Simulation summary

With DFT-PBEsol, we obtain for Al$_3$PSb$_2$ (space group #156) (remark: doubtful: the gap is so narrow that the bands may be inverted) a CBM effective mass of 0.14 m0. Calculations on LiBePS$_4$ (space group #82) with r2SCAN+D4 yield a CBM effective mass of 1.23 m0. With DFT-PBE, we obtain for ZnSiN$_2$ (space group #166) (-0.8% biaxial strain parallel to (0001)) a CBM effective mass of 0.44 m0. Calculations on antifluorite Rb$_2$S (space group #225) (+2.25% strain applied along the [001] axis) with rSCAN yield a CBM effective mass of 0.35 m0. With DFT-PBEsol, we obtain for beta-NaN$_3$ (+2% strain applied along the [0001] axis) a CBM effective mass of 1.48 m0. With MS2, we obtain for InCl (space group Cmcm) a CBM effective mass of 0.24 m0. With DFT (LDA), we obtain for Al$_3$PAs$_2$ (space group #156) ((10$\bar{1}$0) biaxial strain, ε$_∥$ = +2%, ε$_⊥$ = 0) (remark: doubtful) a CBM effective mass of 0.33 m0. Calculations on AlB2N2P (space group I-4m2) (+2.4% biaxial strain in the (001) plane) with DFT-PBEsol yield a CBM effective mass of 0.35 m0. Calculations on TiSi$_3$C$_4$ (space group #156) with DFT (LDA) yield a CBM effective mass of 1.00 m0. With GLLB-SC, we obtain for AlB$_2$N$_3$ (space group #119) (-0.5% biaxial strain parallel to (100)) (remark: doubtful) a CBM effective mass of 0.45 m0. With LAK, we obtain for LiO$_3$Br (space group #160) a CBM effective mass of 0.75 m0. With SCAN, we obtain for GaAl$_2$PAs$_2$ (space group #156) a CBM effective mass of 0.33 m0.